Simulation summary

| Formula | Space group | Case | Method | Result | experiment |
|---|---|---|---|---|---|
| AcInSe2 | I41/amd | - | HSE06, on optB86b-vdW's cells | change in the HSE06 energy gap upon 1% in-plane stretching 101 meV | - |
| La2PtBiSb | P-6m2 | - | r2SCAN+D4 | enthalpy of formation -1.2 eV/atom | - |
| BiNbO4 | P3121 | - | DFT-r2SCAN | enthalpy of formation -2.1 eV/atom | - |
| SrBr2 | Pbca | - | DFT-r2SCAN | enthalpy of formation -2.4 eV/atom | SrBr2 (P4/n): formation enthalpy = -716 kJ/mol (298 K) |
| Mg3VO4 | P63/mmc | - | DFT-r2SCAN | theoretical density 4.14 g cm⁻³; decomposition energy (negative if stable) 14 meV per atom; energy of cohesion 5.43 eV/atom | - |
| LaYO3 | Cm | (20-1)-oriented surface | DFT-r2SCAN | surface energy σ 0.8 J/m2 | - |
| La3MoS6 | P21/c | - | r2SCAN+rVV10 | total magnetic moment per atom 0.0 μB per atom | - |
| Sc2TiSi | Pbcm | - | DFT-r2SCAN | decomposition energy (negative if stable) 27 meV per atom; energy of cohesion 4.88 eV/atom; N(EF) 0.57 per eV per atom | - |